When the (100) surface of LiO3 in Imm2 (6.8 Å film) is calculated with r²SCAN, the mean nearest-neighbour (NN) spacing is 1.513 angstrom, the slab thickness between the outermost nuclei is 5.340 angstrom and the shortest interatomic distance is 1.338 angstrom.
When the (100) surface of InGaAl2P4 in I-42m (5.6 Å film) is calculated with optB88-vdW, the VBM depth below vacuum is 5.47 eV.
We ran optPBE-vdW on the (001) surface of UTcC2 in Pnma (5.5 Å film) and found that its calculated bandgap is 0.00 eV.
When the (100) facet of In2Rh2Sn in #127 (t_film = 3.5 Å) is calculated with r2SCAN+SOC, the DOS within ~0.2 eV of E_F is 0.714 states/eV per atom.
We ran HSE06 on the (11-20) facet of AsAuLa in #156 (t_film = 11.0 Å) and found that its work function φ is 4.15 eV.
We ran r²SCAN on the (10-11) surface of Hf2CN4 in P-3m1 (14.2 Å film) and found that its γ_surf is 1.04 J/m2.
When the (001) facet of AgBiIn in #71 (t_film = 17.6 Å) is calculated with GGA-PBEsol (remark: doubtful), the DOS within ~0.2 eV of E_F is 0.420 states/eV per atom.
When Bi_Sr× in BiLiSr in #62 (calculated in a cell of 24 atoms) is calculated with HSE06, the calculated energy separation between the highest filled and lowest empty states is 0.000 eV.
We ran r²SCAN on Hf5In3 in Cmmm and found that its unit-cell parameter a is 8.718 angstrom, its b-axis lattice constant is 9.001 angstrom and its c-axis lattice parameter is 4.409 angstrom.
When the (10-10) surface of Be2Ru in P63/mmc (3.7 Å film) is calculated with HSE06, the calculated bandgap is 0.00 eV. When bulk Be2Ru (phase not stated) is measured, the band gap is 0 eV (a metal, no gap).
When the (110) facet of Ga2MnPd3 in #123 (t_film = 4.4 Å) is calculated with PBEsol+DMFT, the largest lasting magnetic moment of any d shell in the paramagnetic regime is 4.096 μB and the largest unscreened (instantaneous) d-shell local moment is 4.159 μB.
When the (11-20) facet of CaHgO2 in #194 (t_film = 7.1 Å) is calculated with r²SCAN, the electron affinity is 2.31 eV.
When Mo2Ti in #139 is calculated with r²SCAN, the unit-cell parameter a is 3.136 angstrom and the c-axis lattice parameter is 9.571 angstrom.
When the (010) facet of AsMgPSn in #9 (t_film = 12.7 Å) is calculated with HSE06, the calculated minimum direct band gap is 1.895 eV.
We ran r2SCAN+D3(BJ) on PdPtS4 in #12 and found that its DOS within ~0.4 eV of E_F is 0.169 states/eV per atom, its arithmetic mean of the Voigt and Reuss shear moduli is 32.96 GPa, its Young's modulus E in the Hill approximation is 79.91 GPa and its Hill-averaged Poisson ratio is 0.212.
When Au4IrRhZn10 in #65 is calculated with PET-OMAD-S (machine-learned potential), the polycrystalline transverse sound velocity is 1.876 km s⁻¹ and the Debye temperature (elastic) is 258.8 K.
When the (110) facet of IrNb5Rh4 in #123 (t_film = 4.0 Å) is calculated with r2SCAN+D3(BJ)-ATM (remark: doubtful), the DOS within ~0.2 eV of E_F is 1.065 states/eV per atom.
When Ge_C (next to 3 Hf and 3 V) in C3Hf2V in #164 (sublattice concentration 1/12) is calculated with SevenNet-0 (machine-learned potential), the energy of substitution is 1.13 eV.
When Zn substituting for Ir in Mo3Ir in Pm-3n (1 in 8) is calculated with GGA-PBEsol, the DOS within ~0.4 eV of E_F is 0.990 states/eV per atom.
We ran GGA-PBEsol on CsCaSbBr6 in P312 and found that its arithmetic mean of the Voigt and Reuss shear moduli is 3.71 GPa, its Young's modulus E in the Hill approximation is 9.99 GPa, its C11 is 20.30 GPa, its C12 is 12.22 GPa and its C13 is 8.28 GPa.
We ran GGA-PBEsol on Nb_V in m-LaO4V (sublattice concentration 1/4) and found that its energy of substitution is -0.12 eV.
When He_i× in BrEu2H3 in #164 (24-atom supercell, referenced to the pure elements) is calculated with r²SCAN, the E_form is 1.04 eV.
We ran MACE-MPA-0 (machine-learned potential) on Ag_Ni× in AgAl3Ni in #156 (45-atom supercell, referenced to the pure elements) and found that its E_form is 1.69 eV.
When the (110) facet of Nb2Ru5Ti3 in #10 (t_film = 11.2 Å) is calculated with GGA-PBEsol, the work function φ is 3.86 eV.